{"formula": "In26CuMoP26", "sg": "R3m, #160", "xc": "r2SCAN+rVV10", "enthalpy of formation [eV atom⁻¹]": -0.25}
{"formula": "PdPt3Sn4S4", "sg": "Pca21", "case": "(010) surface", "xc": "PET-MAD, on structures that it relaxed and DFT didn't", "remark": "on (010), next to Pd and S", "activation energy for dissociative chemisorption of H2(g) (ML potential energies and geometries) [eV]": 0.78, "energy of the H2 dissociation transition state, optimised and evaluated with a machine-learned interatomic potential [eV]": 0.78, "dissociative adsorption energy of H2 with fragments on neighboring sites, relaxed and evaluated with a machine-learned potential [eV]": 0.32}
{"formula": "NiSr2Si2", "sg": "P21/m, #11", "xc": "r²SCAN", "remark": "the magnetic order is undecided", "maximum on-site magnetic moment [Bohr magnetons]": 0.27, "net magnetization [T]": 0.00, "absolute spin polarisation at the Fermi level [%]": 0.00, "min(E_non-FM) − EFM [meV per magnetic atom]": -1}
{"formula": "ScSiS3", "sg": "R-3", "xc": "r²SCAN", "magnetic moment per atom [μB per atom]": 0.00}
{"formula": "Zr11N12", "sg": "R-3m", "case": "(0001) surface", "xc": "r²SCAN", "WF [eV]": 5.50}
{"formula": "Hg10GeTcSe4S8", "sg": "P1, #1", "case": "(110) surface plane", "xc": "r2SCAN+rVV10", "remark": "perhaps lowered by a distortion", "surface energy σ [J m-2]": 0.30}
{"formula": "ScAlTe3", "sg": "Cmc21", "xc": "G0W0 with spin-orbit coupling", "calculated Eg [eV]": 1.71}
{"formula": "Hf3C2N", "sg": "P-3m1", "xc": "r²SCAN", "enthalpy of formation [eV atom⁻¹]": -1.42}
{"formula": "GaCo2Sc6", "sg": "Immm, #71", "xc": "r²SCAN", "remark": "the magnetic order is undecided", "maximum on-site magnetic moment [Bohr magnetons]": 0.69, "net magnetization [T]": 0.00, "absolute spin polarisation at the Fermi level [%]": 1, "min(E_non-FM) − EFM [meV per magnetic atom]": 2}
{"formula": "NaPt4CdB2", "sg": "I-42m", "xc": "r²SCAN", "ρ [g/cm³]": 10.42, "ΔE vs. competing phases [meV per atom]": 79, "cohesive energy per atom [eV atom⁻¹]": 5.02, "electronic density of states at the Fermi level N(EF) [per eV per atom]": 0.22}
{"formula": "potassium tetrachromate (K2Cr4O13)", "sg": "P21/c, #14", "xc": "r²SCAN", "magnetic moment per atom [μB per atom]": 0.00}
{"formula": "ScLi2Ge2", "sg": "I4/mmm, #139", "xc": "r²SCAN", "incompressibility [GPa]": 58}